Calculations on the reaction Ta(NMe2)5 → C10H29N5Ta* + H* (by C-H scission; Ta(NMe2)5 = pentakis(dimethylamido)tantalum) at a full inhibitor layer of acetylacetone (enol) (bound by Hacac → C5H7O2* + ½ H2; 2.5 per nm²) on clean (0001) facet of Ru (surface cell area 1.57 nm², p = 10 Pa) with transition-state theory on optB88-vdW//r²SCAN+rVV10 (remark: not checked against measurements; with estimated vibrations) yield a log10(k/s⁻¹) from the adsorbed state at 250 °C of -1.2.

With transition-state theory on optB88-vdW//r²SCAN+rVV10, we obtain for the reaction WF6 → WF5* + F* at a full inhibitor layer of aniline (bound by aniline + OH* → C6H6N* + H2O; 4.5 per nm²) on OH-terminated amorphous Al2O3 (7.2 OH nm⁻²) (surface cell area 1.11 nm², p = 10 Pa) (remark: not checked against measurements; a higher saddle may lie on the way; one patch of a glass that a learned potential made; the slab has a lower form; with estimated vibrations) a log10(k/s⁻¹) from the adsorbed state at 400 °C of -8.2.